Calculated properties

- Si$_{0.75}$Ge$_{0.25}$/Si(110) heterostructure with an interfacial Ge or Si atom replaced by Sn, 1.19×10¹⁴ cm⁻²: r2SCAN (remark: the alloy is an ordered stand-in) energy relative to the main interface site (in place of Si, in the interior of Si) 0.02 eV, energy relative to the main interface site (in place of Si, in the fifth atomic layer of Si) 0.02 eV, energy relative to the main interface site (in place of Si, in the third atomic layer of Si) 0.01 eV, energy relative to the main interface site (in place of Si, in the second atomic layer of Si) 0.01 eV, energy relative to the main interface site (in place of Si, in the first atomic layer of Si) 0.00 eV, energy relative to the main interface site (in place of Si, in the first atomic layer of Si0.75Ge0.25) 0.01 eV
- TiRu(100) deposited on silicon diselenide (010): r²SCAN+rVV10 shortest distance across 2.61 Å, interface dipole -0.22 eV
- As in place of Si at the interface of TiN(111) on Si(111), 1.95×10¹⁴ per cm²: HSE06 (remark: a lone dopant may differ; an idealized interface; the same calculation in r2SCAN failed its lab check) shift of the electron barrier (doped less clean) 0.35 eV
- largely disordered Ni$_3$Zr in contact with a-ZrO$_2$, interfacial oxygen 7 nm⁻²: r2SCAN (remark: a learned potential made the glass) work function of the parted electrode 4.184 eV
- amorphous Si0.5Ta0.5O1.93N0.21 on GaN: dielectric-dependent PBE0 (remark: a learned potential made the glass) calculated insulator gap 6.152 eV
- Pb-terminated tetragonal perovskite-structured lead titanate (100) with a zinc(0001) overlayer: r²SCAN+rVV10 with HSE06 band edges electron barrier 1.08 eV
- I-42d CuGaSe2(110) on P-4m2 Ga2AsP(112) [zincblende (110)], fit 2: r²SCAN+rVV10 with HSE06 band edges (remark: not checked against measurements) valence offset (film less substrate) -0.15 eV, conduction offset (film less substrate) -0.54 eV
- silicon(111)–C$_{49}$-TiSi$_2$ interface, with P segregated at the interface: r2SCAN interface energy 1.12 J/m²
- germanium(111)–AuIn$_2$ interface: r2SCAN interface energy 0.54 J/m²
- zinc tin arsenide (100) deposited on magnesium oxide (100): r²SCAN+rVV10 work of separation 0.60 J/m², shortest distance across 2.14 Å, interface dipole 1.12 eV
- Si0.125Ge0.875/Si0.25Ge0.75 on Si0.25Ge0.75(110): HSE06+SOC electron barrier from the first layer into the second -0.014 eV, hole barrier from the first layer into the second 0.130 eV, calculated first layer's gap 0.826 eV, calculated second layer's gap 0.943 eV
- δ-MoN-structured molybdenum mononitride (10$\bar{1}$1) with a silver(001) overlayer: r²SCAN+rVV10 work of separation 2.03 J/m², work of adhesion (at most twice the metal's surface energy) 2.03 J/m², contact angle 56 degrees, spacing 2.09 Å
- cadmium sulfide (0001)–ytterbium interface: r²SCAN with HSE06 band edges (remark: this method failed a lab check: a barrier's change between two contacts on one III–V crystal; this method failed a lab check: a barrier's change between two nitrides or other such compounds on Si or Ge) electron barrier 0.06 eV, hole barrier 2.10 eV
- Y in place of Ti at the interface of Ti5Si3(10-11) on Si(001), 1.69×10¹⁴ per cm²: r2SCAN (remark: an idealized interface; this method failed its lab check) electron barrier 0.06 eV, hole barrier 0.72 eV
- gallium nitride (0001)–scandium monogermanide interface: r2SCAN interface energy -0.11 J/m²
- CuPN$_2$(101)/boron phosphide (100): r²SCAN+rVV10 with HSE06 band edges valence offset (film less substrate) -0.47 eV, conduction offset (film less substrate) 0.87 eV
- lanthanum hexaboride (111) deposited on vanadium(100): r²SCAN+rVV10 work of separation 2.83 J/m², shortest distance across 2.07 Å, contact potential 0.09 eV
- InAs/Zn0.9375Mg0.0625Te on InAs(110): HSE06+SOC (remark: this method failed a lab check: barrier for electrons) electron barrier from the first layer into the second 1.547 eV
- lithium bromide (110)/ZnPtF$_6$(01$\bar{1}$2): r²SCAN+rVV10 with HSE06 band edges valence offset (film less substrate) 1.84 eV, conduction offset (film less substrate) 3.71 eV
- In0.6875Ga0.3125P/In0.3125Ga0.6875As on GaAs(001): HSE06+SOC electron barrier from the first layer into the second -0.276 eV, hole barrier from the first layer into the second -0.516 eV, calculated first layer's gap 1.670 eV, calculated second layer's gap 0.878 eV
- zinc tin phosphide (110)/AlGaAs$_2$(100) [zincblende (110)]: r²SCAN+rVV10 with HSE06 band edges (remark: not checked against measurements) valence offset (film less substrate) -0.10 eV, conduction offset (film less substrate) -0.13 eV
- Pb3Ta on amorphous HfO2: r²SCAN with HSE06 band edges (remark: a learned potential made the glass; doubtful) hole barrier 3.81 eV
- silicon(100) deposited on calcium metaantimonate (10$\bar{1}$2): r²SCAN+rVV10 work of separation 2.16 J/m², shortest distance across 1.68 Å, interface dipole 0.73 eV
- I-42d ZnSnAs2(101) on I4/mmm Ba2ZnN2(110): r²SCAN+rVV10 with HSE06 band edges valence offset (film less substrate) 0.55 eV, conduction offset (film less substrate) 0.01 eV
- cubic cadmium selenide (110) deposited on indium tantalate (110): r²SCAN+rVV10 work of separation 0.53 J/m², shortest distance across 2.22 Å, interface dipole -0.01 eV
- 6H-SiC(0001)–TiZn$_3$ interface: r2SCAN interface energy 1.41 J/m²
- P41212 SiO2(101) on R-3 MnTiO3(0001): r²SCAN+rVV10 work of separation 1.25 J/m², shortest distance across 1.79 Å, interface dipole 3.65 eV
- copper(I) chloride (100)/strontium bismuth tantalate (100): r²SCAN+rVV10 with HSE06 band edges valence offset (film less substrate) 2.73 eV, conduction offset (film less substrate) 1.36 eV
- Ga$_2$AsP(100) [zincblende (110)]/indium antimonide (110): r²SCAN+rVV10 with HSE06 band edges valence offset (film less substrate) -0.50 eV, conduction offset (film less substrate) 1.17 eV
- cubic lanthanum aluminate (110)/dysprosium oxide (110): r²SCAN+rVV10 with HSE06 band edges (remark: 4f levels left out) valence offset (film less substrate) -0.25 eV, conduction offset (film less substrate) -0.87 eV
- interface of Sn$_{0.09375}$Ge$_{0.90625}$ with Ga$_{0.5625}$In$_{0.4375}$P, pseudomorphic on Ge(110): HSE06+SOC hole barrier from the first layer into the second 1.202 eV, calculated first layer's gap 0.364 eV, calculated second layer's gap 1.942 eV
- F-43m ZnTe(110) on I-42d CuGaTe2(110): HSE06 valence offset (film less substrate) -0.43 eV